| Crystal | Case | Functional | Remark | Initial-state ΔBE(O 1s) vs. the O mean in the defect-free film [eV] | ΔEB(O 1s, initial state) with respect to the same site in the defect-free cell [eV] |
|---|---|---|---|---|---|
| low-density a-InGaZnO4 (ρ = 4.75 g/cm³) | O atom (neighbours Ga at 1.86 Å (which has 3 O), Zn at 1.88 Å (4 O), In at 2.23 Å (6 O), Zn at 2.31 Å (5 O); 2.87 Å from the defect) at interstitial H (charge -1; as H on metal; nearest metals Ga at 1.6 Å, Zn at 2.4 Å, Ga at 3.3 Å, Zn at 3.4 Å and Zn at 3.5 Å) | r2SCAN | not checked against measurements; a learned potential made the glass; usually not the lowest form at this charge; without the cell's charged background, about 0.2 eV higher per unit of positive charge; with the core hole its sign may differ | -0.07 | -0.40 |